{"formula": "CaRuO3", "sg": "Pnma", "case": "-1.6% uniaxial strain along [100]", "xc": "CHGNet 0.3.0 (machine-learned potential)", "strain-induced change in total energy [meV per atom]": 0.947, "σ (uniaxial, tension positive) [GPa]": -1.633}
{"formula": "ordered Sn0.25Ge0.375Si0.375", "sg": "Pm, monoclinic", "case": "(001) in-plane biaxial strain of +2.4%", "xc": "GFN1-xTB (tight binding)", "strain-induced change in total energy [meV per atom]": 9.694, "average of the two in-plane principal stresses (tension taken as positive) [GPa]": 2.483}
{"formula": "Al1 Cu7", "sg": "R-3m, rhombohedral", "case": "(11-20) in-plane biaxial strain of -1.6%", "xc": "GFN1-xTB (tight binding)", "strain-induced change in total energy [meV per atom]": 1.028, "average of the two in-plane principal stresses (tension taken as positive) [GPa]": -0.877}
{"formula": "Ba2 O6 Pb1 Zr1", "sg": "Fm-3m, cubic", "case": "under biaxial strain of +2% in the (111) plane, other dimensions fixed", "xc": "GGA-PBE", "strain-induced change in total energy [meV per atom]": 11.10, "average of the two in-plane principal stresses (tension taken as positive) [GPa]": 5.288}
{"formula": "Al8 Ta1 Ti3", "sg": "Imm2, orthorhombic", "case": "(010) in-plane biaxial strain of +2%", "xc": "EAM (force field)", "strain-induced change in total energy [meV per atom]": 1.839, "average of the two in-plane principal stresses (tension taken as positive) [GPa]": 0.779}
{"formula": "Ag2Cu3NiSn2", "sg": "Pm", "case": "-1.2% biaxial strain in the (001) plane", "xc": "PET-OMat-S (machine-learned potential)", "strain-induced change in total energy [meV per atom]": 0.957, "average of the two in-plane principal stresses (tension taken as positive) [GPa]": -0.778}
{"formula": "ordered Ga0.25Al0.75Sb0.5As0.5", "sg": "Pm, monoclinic", "case": "-1% [010] uniaxial strain", "xc": "GGA-PBEsol", "strain-induced change in total energy [meV per atom]": 0.760, "σ (uniaxial, tension positive) [GPa]": -0.920}
{"formula": "Cs2LiVO4", "sg": "Cmc21", "case": "-2% biaxial strain in the (001) plane", "xc": "GGA-PBEsol", "strain-induced change in total energy [meV per atom]": 3.854, "average of the two in-plane principal stresses (tension taken as positive) [GPa]": -1.536}
{"formula": "ordered Cr2Ga0.5Al0.5C", "sg": "P-6m2, hexagonal", "case": "(0001) in-plane biaxial strain of -0.5%", "xc": "PET-MAD-S 1.6 (machine-learned potential)", "strain-induced change in total energy [meV per atom]": 0.770, "average of the two in-plane principal stresses (tension taken as positive) [GPa]": -2.281}
{"formula": "CuPt-ordered InAs0.5Sb0.5", "case": "sheared by +3.6% between the [1-100] and [11-20] axes", "xc": "r²SCAN", "strain-induced change in total energy [meV per atom]": 3.359, "τ_shear [GPa]": 0.962}
{"formula": "ordered W0.5Mo0.5S2", "sg": "R3m, rhombohedral", "case": "+3% [1-100] uniaxial strain", "xc": "MACE-MPA-0+D3(BJ) (machine-learned potential)", "strain-induced change in total energy [meV per atom]": 12.62, "σ (uniaxial, tension positive) [GPa]": 7.507}
{"formula": "ordered WSe0.5Te1.5", "sg": "P3m1, trigonal", "case": "-3% [1-100] uniaxial strain", "xc": "rev-vdW-DF2", "strain-induced change in total energy [meV per atom]": 10.29, "σ (uniaxial, tension positive) [GPa]": -4.607}